DFT results

rev-vdW-DF2 predicts that CHCHCCH adsorbed on the Ru (10-11) facet has a nearest surface Ru distance from adsorbate C of 2.02 angstrom, a longest carbon-hydrogen bond length in the adsorbate of 1.13 angstrom and a d(C–C) in the adsorbate of 1.43 angstrom.